Computed values

solution-phase equilibrium C3H2O4²⁻ + [Ru(H2O)6]²⁺ ⇌ [Ru(C3H2O4)(H2O)4]⁰ + 2 H2O (solvent: water), ligand, in any protonation state: malonate
functional: ωB97M-V/SMD//B3LYP-D4 with 12 explicit outer waters plus a DLPNO-CCSD(T) correction found without them
remark: the same calculation in ωB97M-V/SMD missed its lab check; the method's mean absolute error on like measurements is 2.3 log units; a structure keeps a stray imaginary mode
log10 of the binding constant at 25 °C: 10.3

gaseous AlMe2(CH2tBu), name: dimethyl(neopentyl)aluminium
functional: ωB97M-V//ωB97X-D3(BJ)
C 2p share of the orbital emptied by vertical ionization: 78 %
Al 3p share of the orbital emptied by vertical ionization: 8 %
H 1s share of the orbital emptied by vertical ionization: 7 %
C 2s share of the orbital emptied by vertical ionization: 4 %
root-mean-square radius of the orbital emptied by vertical ionization: 2.1 Å